Calculated properties

With HSE06, we obtain for an iodine-for-arsenic substitution in InAl₃As₄ (P-43m, #215) (alloy with ordered site occupancies) a transition level above valence band (+2/0) of 1.68 eV and a transition level below conduction band (+2/0) of 0.47 eV.
With r²SCAN ΔSCF on r²SCAN+rVV10 geometries, we obtain for a surface O atom (bonded to 3 Ru, and to Si of the adsorbate; 0.1 Å above the adsorbate-free surface's top heavy atom) beside intact adsorbed SiBr4 on Ru(0001), with a quarter layer of O in hcp hollows (2×2) (coverage 0.99 per nm²) (remark: its lab check passed, but had no case like this; at best metastable, as a reacted form is lower) a core-level O 1s binding energy (from the Fermi level, calibrated to one measured line) of 531.51 eV.
Calculations on the band of the bend of OH bonded to Ga and In (the lower in wavenumber of 2 such; one mode per cell) at the reacting site after the step O-H* + TiCl4 → O-TiCl3* + HCl on amorphous InGaZnO₄ with a surface OH density of 6.9 nm⁻² (slab model with a cell area of 1.2 nm²) with PBEsol (remark: not checked against measurements; one small patch, and a learned potential made the glass; the product may have lower forms) yield an infrared intensity (per cell, field normal to the surface) of 3.8 km/mol.
With PBEsol on r²SCAN geometries, we obtain for an O vacancy (4.4 Å into the monoclinic HfO2(010) from the electrode's outer plane; nearest its centre are Hf at 2.1 Å, Hf at 2.1 Å and Hf at 2.2 Å) in a stack of sandwich of m-phase HfO₂(010) between molybdenum (110) slabs (oxygen content raised by 5.6 atoms per nm²) (remark: atoms' shifts narrowly missed their lab check; one small model of the interface) an initial-state O 1s binding-energy shift caused by the defect (one atom 3.7 Å from the defect's centre) of 0.00 eV.
With RPBE, we obtain for S diffusion along the coincidence interface of Rh(111) with N-terminated wurtzite AlN(000-1) (4:3 coincidence cell, rotation angle 30°, AlN strained by -0.1% and -0.1%) (remark: the same calculation in r2SCAN missed its lab check; an idealized interface; may depend on the cell's width) an energy of the pair of substitutional S and a vacancy on Rh sites above the most stable state of S there of 0.06 eV.
With r²SCAN+rVV10, we obtain for the band of the O-H stretch of hydrogen-bonded OH bonded to Si (one mode per cell) at the reacting site after the step O-Hf(C5H5)(NMe2)(OH)* + H2O → O-Hf(C5H5)(OH)2* + HNMe2 (earlier: HfCp(NMe2)3 binds at O-H and loses NMe2 as HNMe2, then H2O replaces the grafted group's NMe2 with OH, releasing HNMe2) on hydroxylated α-cristobalite SiO₂(101) (single silanols, 4.9 OH/nm²) (slab model with a cell area of 1.6 nm²) (remark: such values missed their lab check in r2SCAN+rVV10; the product may have lower forms) a harmonic wavenumber of 3374 cm-1 and a harmonic wavenumber with D in place of H of 2463 cm-1.
With r²SCAN+rVV10//rev-vdW-DF2, we obtain for PH* → H* + P* on Pt(111) (remark: the same calculation in rev-vdW-DF2 missed its lab check; the saddle is mainly another motion than the bond's breaking) an activation barrier from the adsorbed reactant of 0.63 eV.
Calculations on interstitial molybdenum in wurtzite GaN (P6₃mc, #186) (+2 charge state, spin-1, near-Cs symmetry) with PBEsol on HSE06 geometries yield a net spin on all the Ga atoms of 0.17 electrons, a net spin on all the Mo atoms of 1.33 electrons and a net spin on all the N atoms of 0.50 electrons.
With transition-state theory on r²SCAN+rVV10, we obtain for one Se atom on free-standing monolayer 1H-WS2 with two S vacancies, one in each face and as close as they can be (remark: not checked against measurements; bonds of the sheet break open; assumes that the spin changes freely; rough, by a factor of ten or more; no tunnelling) a log10 of the rate of crossing the barrier through the sheet in s⁻¹ (from where it lands, 25 °C) of -60.5, a log10 of the prefactor for crossing the barrier through the sheet in s⁻¹ (from where it lands, 25 °C) of 12.4, a log10 of the rate of crossing the barrier through the sheet in s⁻¹ (from where it lands, 400 °C) of -19.8 and a log10 of the prefactor for crossing the barrier through the sheet in s⁻¹ (from where it lands, 400 °C) of 12.4.
Calculations on polar orthorhombic (Pca21) Hf₀.₅Zr₀.₅O₂ with Y on 9.38% of the cation sites and V on 9.38% of the cation sites (at zero stress, single quasirandom Hf₁₃Zr₁₃Y₃V₃O₆₄ supercell without domain walls, tensor axes: 1 long axis, 3 along P (P = 0 in fluorite)) with LDA (remark: not checked against measurements; functionals disagree widely) yield a piezoelectric constant d33,f of a clamped film (along c) of -4.36 pm/V.
Calculations on the aluminum-titanium pair (Al_{Si}–Ti_{Hf}) in HfSiO₄ (I4₁/amd, #141) (charge 0, spin 1/2, about Cs symmetry, nucleus: O with 1 Al at 1.83 Å, 1 Ti at 2.12 Å and 1 Hf at 2.41 Å, with the most spin) with PBEsol on HSE06 geometries yield an isotropic ¹⁷O hyperfine coupling a of -21.1 MHz, an axial ¹⁷O hyperfine coupling b (A∥ = a + 2b) of -77.1 MHz, a quadrupole coupling eQVzz/h of ¹⁷O of -7.17 MHz and a net spin on the atom (in its Voronoi cell) of 0.534 electrons.
With HSE06+D3(BJ), we obtain for the O interstitial near the amorphous HfO₂/monolayer MoS₂ interface (0.4 Å into the monolayer MoS2 from interface 1, bonded to 3 Hf at charge +1, bonded to 3 Hf at charge -2) (remark: one site in one model; includes a wider rearrangement of the stack; the defect moves or rebonds away from this site; not converged with the cell's size; its depth differs with its charge; this method missed its lab check) an effective correlation energy U (charge 0) of 3.56 eV and an effective correlation energy U (charge -1) of -2.29 eV.